First-principles data

Q: What does HSE06 give for Na2TiTeO6 (space group Fm-3m)?
A: The calculated Eg is 3.56 eV.